DFT results

| crystal | space group | theory | result |
|---|---|---|---|
| MoNb$_3$Ni$_3$Ru$_3$W$_2$ | P$\bar{1}$ | DFT (r2SCAN) | ΔE$_f$ -0.08 eV atom⁻¹ |
| FeGaMnPt | F$\bar{4}$3m | hybrid DFT (HSE06) | DOS near E$_F$ (about ±0.2 eV) 0.961 states/eV per atom; spin polarisation in the vicinity of the Fermi level -73.16 %; largest local magnetic moment (spin contribution) 4.099 μ_B |